First-principles data

Calculations on PrTbNBr<sub>3</sub> [C2/m, No. 12] with r²SCAN+rVV10 yield an energy separation between the two highest valence bands of 0.37 eV.

Calculations on Cs<sub>4</sub>CdU<sub>3</sub>O<sub>12</sub> [Im-3m, No. 229] with r2SCAN yield an energy separation between the two highest valence bands of 0.00 eV.

Calculations on Mg3PtO2(BO3)2 [C2/m] with r2SCAN yield an energy separation between the two highest valence bands of 0.19 eV.

With r2SCAN, we obtain for RbHg2GaF8 [P-1] an energy separation between the two highest valence bands of 0.12 eV.